Calculated properties

surface reaction N$_2$H$_4$(ads) + I(ads) → NH$_2$NH(ads) + HI(ads) on Mo/N-terminated β-Mo$_2$N(001) by rev-vdW-DF2 -> N-H distance in the transition state (breaking bond) 2.57 Å, H-I distance in the transition state (forming bond) 1.68 Å, magnitude of the transition state's imaginary frequency (rigid slab) 74 cm-1, net Bader charge on the adsorbate in the transition state -0.46 e, zero-point correction to the forward barrier -0.20 eV